Computed values

Calculations on L12-ordered Fe₃Pt (ε_[110] = +4.5%, uniaxial) with optB88-vdW (remark: doubtful: the cells may differ in a second way, such as a distortion that only some of them made, so their differences needn't come from the stated change) yield a density of states within about 0.2 eV of the Fermi level of 1.014 states/eV per atom.

With r2SCAN, we obtain for CeCoNiP2 in P4/nmm a density of states within about 0.2 eV of the Fermi level of 0.507 states/eV per atom.

With PBEsol, we obtain for MgPd5AlGa in I4mm a density of states within about 0.2 eV of the Fermi level of 0.345 states/eV per atom.

With LDA, we obtain for Ta₂MoSe₄Te₂ in P3m1 a density of states within about 0.2 eV of the Fermi level of 0.666 states/eV per atom.

Calculations on YScAu₂Si₂ in P3m1 (P = 12 GPa) with r2SCAN yield a density of states within about 0.2 eV of the Fermi level of 0.362 states/eV per atom.

Calculations on V2Pd3Pt3 in Fmmm with optB88-vdW yield a density of states within about 0.2 eV of the Fermi level of 1.140 states/eV per atom, a spin polarisation near the Fermi level of 79.82 % and a largest spin moment on one atom of 1.345 μB.

With BLYP, we obtain for HfIr₅Al₄ in P4/mmm (ε_[001] = +2.25%, uniaxial) a density of states within about 0.2 eV of the Fermi level of 0.221 states/eV per atom.

Calculations on ZnPb₂Sn₂Te₅ in R3m with PBEsol yield a density of states within about 0.2 eV of the Fermi level of 0.129 states/eV per atom.

Calculations on Sr₂ZrAu₃Sb₄ in P4̄m2 with r2SCAN yield a density of states within about 0.2 eV of the Fermi level of 0.451 states/eV per atom.

With LAK, we obtain for CoPdNi₂Si₄ in Pm ((001) biaxial strain, ε = +3%) a density of states within about 0.2 eV of the Fermi level of 0.260 states/eV per atom.

Calculations on Ag4CuNiSn2 in Pm (+1% uniaxial strain along [100], other dimensions held) with BLYP (remark: doubtful: it relaxed to a cell whose proportions differ from the given one's by over 8%) yield a density of states within about 0.2 eV of the Fermi level of 0.399 states/eV per atom, an energy relative to the unstrained cell of 0.437 meV/atom and a uniaxial stress, positive in tension of 0.622 GPa.

Calculations on TiMo₂S₂Se₄ in P3m1 (ε_[11̄00] = -2%, uniaxial) with HSE06+D3(BJ) yield a density of states within about 0.2 eV of the Fermi level of 0.107 states/eV per atom.